Calculated properties

orthorhombic ZrTiN2 (Pmmn); r2SCAN; resistivity ρ at 300 K: 27 μΩ-cm